Task: estimate the r2SCAN meta-GGA result for the (331) facet of Mn2WSi (Fm-3m, No. 225) (nonmagnetic calculation).
Answer: E_vac − E_F 4.63 eV

Q: What does r2SCAN meta-GGA give for the (010) facet of Ca2La6YNi3N9 (C2/m, No. 12)?
A: The E_vac − E_F is 2.42 eV.

Q: What does r2SCAN meta-GGA give for the (001) facet of PdAu (I4_1/amd, No. 141)?
A: The E_vac − E_F is 5.30 eV.

Q: What does r2SCAN meta-GGA give for the (132) facet of Ta5Re2Os8Al5 (I4/m, No. 87)?
A: The E_vac − E_F is 4.78 eV.

Task: estimate the r2SCAN meta-GGA result for the (01-18) facet of YScO2 (R-3m, No. 166).
Answer: E_vac − E_F 2.39 eV

Task: estimate the r2SCAN meta-GGA result for the (010) facet of TaFe7C (Cmmm, No. 65).
Answer: E_vac − E_F 3.97 eV

Q: What does DFT (PBEsol) give for the (110) facet of TiCrMnC (P4/nmm, No. 129)?
A: The E_vac − E_F is 4.68 eV.

Q: What does r2SCAN meta-GGA give for the (110) facet of ZrNbSi (Pnma, No. 62)?
A: The E_vac − E_F is 3.80 eV.

Task: estimate the r2SCAN meta-GGA result for the (201) surface of Ti2Si (I4/mcm).
Answer: E_vac − E_F 3.66 eV

Task: estimate the r2SCAN meta-GGA result for the (331) facet of NaCl-type vanadium monohydride.
Answer: E_vac − E_F 4.13 eV

Task: estimate the r2SCAN meta-GGA result for the (0001) facet of FePtGa (P6_3/mmc, No. 194).
Answer: E_vac − E_F 4.26 eV

Q: What does r2SCAN meta-GGA give for the (100) facet of W2Tc2H3 (Pbam, No. 55)?
A: The E_vac − E_F is 4.76 eV.

Q: What does r2SCAN meta-GGA give for the (130) facet of Mo4CP2 (Pbam, No. 55)?
A: The E_vac − E_F is 4.49 eV.

Task: estimate the r2SCAN+rVV10 result for the (001) facet of La2Th3 (Immm, No. 71).
Answer: E_vac − E_F 2.71 eV

Task: estimate the r2SCAN meta-GGA result for the (100) facet of WMnB (Fmmm, No. 69).
Answer: E_vac − E_F 5.01 eV

Q: What does r2SCAN meta-GGA give for the (110) facet of NdCoSi (I4_1md, No. 109)?
A: The E_vac − E_F is 3.58 eV.

Task: estimate the r2SCAN meta-GGA result for the (041) surface of ScNi4P2 (Cmmm) (no spin).
Answer: E_vac − E_F 4.32 eV

Task: estimate the DFT (PBEsol) result for the (100) surface of CoZn (Pnma).
Answer: E_vac − E_F 4.78 eV

Q: What does r2SCAN meta-GGA give for the (20-1) surface of FeV2S4 (C2/m)?
A: The E_vac − E_F is 5.06 eV.

Task: estimate the r2SCAN meta-GGA result for the (130) facet of CaMn4C4 (I4/m, No. 87).
Answer: E_vac − E_F 3.36 eV

Task: estimate the r2SCAN meta-GGA result for the (201) surface of YPaOs (Pnma).
Answer: E_vac − E_F 3.14 eV

Q: What does r2SCAN meta-GGA give for the (112) facet of NbV5Au2 (P-4m2, No. 115)?
A: The E_vac − E_F is 4.07 eV.

Q: What does r2SCAN meta-GGA give for the (211) facet of B2 AuZn?
A: The E_vac − E_F is 4.72 eV.

Q: What does r2SCAN meta-GGA give for the (131) facet of V4Mn2C5 (C2/m, No. 12)?
A: The E_vac − E_F is 4.32 eV.

Task: estimate the r2SCAN meta-GGA result for the (331) facet of Co2ZrGe (Fm-3m, No. 225).
Answer: E_vac − E_F 4.10 eV

Q: What does r2SCAN+rVV10 give for the (113) facet of ZrNbFe2Co2AlSn (P-4m2, No. 115)?
A: The E_vac − E_F is 4.24 eV.

Q: What does r2SCAN meta-GGA give for the (221) facet of TaFe3 (Cmcm, No. 63)?
A: The E_vac − E_F is 4.75 eV.

Q: What does DFT (PBEsol) give for the (301) surface of FeCoB (Fmmm)?
A: The E_vac − E_F is 4.95 eV.

Q: What does r2SCAN meta-GGA give for the (11-20) surface of YPd4Ga3 (P63/mmc)?
A: The E_vac − E_F is 4.27 eV.

Q: What does r2SCAN meta-GGA give for the (001) facet of BeB4C2N2 (Pnma, No. 62)?
A: The E_vac − E_F is 4.79 eV.

Q: What does r2SCAN meta-GGA give for the (102) facet of Co5SiB2 (I4/mcm, No. 140)?
A: The E_vac − E_F is 4.86 eV.

Q: What does r2SCAN meta-GGA give for the (110) facet of cubic perovskite strontium ferrate(IV) (Pm-3m, No. 221)?
A: The E_vac − E_F is 5.78 eV.